Simulation summary

Within r2SCAN meta-GGA, La2NiCoO6 (P21/c, #14) is found to have a cell volume per atom of 11.2 Å³/atom. Within r2SCAN meta-GGA, OsBe3 (Fm-3m, #225) is found to have a cell volume per atom of 9.6 Å³/atom.